compound	symmetry	case	functional	ΔEf [eV]
Y2AlTe	R-3m	neutral Va_Al center, in the aluminum-rich limit	DFT-r2SCAN	1.2
NbPt3	I4/mmm	neutral Va_Nb center, in the niobium-rich limit	DFT-r2SCAN	3.4
Sn2Sb2Se5	P-3m1	neutral Va_Se center, in the selenium-rich limit	r²SCAN+rVV10	1.6
K2Pd3Se4	Fddd	neutral Va_Se center, in the selenium-rich limit	r²SCAN+rVV10	2.1
ilmenite-type MgSnO3	R-3	neutral Sn vacancy, Sn-rich	DFT-r2SCAN	10.4
Sr3GaP3	Cmce	neutral Va_Sr center, in the strontium-rich limit	DFT-r2SCAN	4.7
Sr2NiWO6	I4/m	neutral Va_O center, in the oxygen-rich limit	DFT-r2SCAN	5.6
HgGa4Sb4Te	Cm	neutral Va_Ga center, in the gallium-rich limit	r²SCAN+rVV10	1.8
Na2Pt3In	R-3m	neutral Va_Pt center, in the platinum-rich limit	DFT-r2SCAN	1.6
Ba2NbN3	C2/c	neutral Va_N center, in the nitrogen-rich limit	DFT-r2SCAN	3.5
NiSeO4	Cmcm	neutral Va_Ni center, in the nickel-rich limit	DFT-r2SCAN	5.1
Ca3(BO3)P	P63/mmc	neutral Va_O center, in the oxygen-rich limit	DFT-r2SCAN	6.5
hexagonal Laves phase HoOs2	-	neutral Va_Os center, in the osmium-rich limit	DFT-r2SCAN	1.9
LiPr2Ir2	Immm	neutral Ir vacancy, Ir-rich	DFT-PBEsol	1.4
Mg2CdSe3	Cc	neutral Cd vacancy, Cd-rich	r²SCAN+rVV10	4.3
ZnAl2GeN4	I-42m	neutral Al vacancy, Al-rich	DFT-r2SCAN	9.4
Na2Rh12Sb7	P-6	neutral Va_Sb center, in the antimony-rich limit	DFT-r2SCAN	3.3
La2Ni3Ir	R-3m	neutral Va_La center, in the lanthanum-rich limit	DFT-r2SCAN	0.4
SrAu2In2	Pnma	neutral Va_Au center, in the gold-rich limit	DFT-r2SCAN	1.0
TiRuO4	Cmmm	neutral O vacancy, O-rich	DFT-r2SCAN	3.8
Sr3Ta4O12	Im-3	neutral Va_O center, in the oxygen-rich limit	DFT-r2SCAN	7.0
KHC5O4S2	P21/c	neutral Va_K center, in the potassium-rich limit	DFT-r2SCAN	3.8
YCrO4F	P21/c	neutral Va_Cr center, in the chromium-rich limit	DFT-r2SCAN	10.3
Cu2InGaTe4	I-4	neutral Te vacancy, Te-rich	DFT-HSE06	2.4